Calculations on Cu2Ag3Co [C2/m] with PBEsol+SOC yield a net spin moment of 0.25 μB/atom. Calculations on a (100)-oriented surface of Ni5Ge [C2/m] (thickness t = 11.0 Å) with r2SCAN meta-GGA yield a surface energy of 2.32 J/m². Calculations on a (0001)-oriented surface of GaCo2Ge2 [P-3m1] (thickness t = 18.9 Å) with r2SCAN meta-GGA yield an average DOS within approximately ±0.2 eV of the Fermi level of 0.375 states/eV per atom. With DFT (PBEsol), we obtain for the (11-20) surface of HgSnS [P3m1] (5.9 Å film) an ionisation energy of 4.54 eV.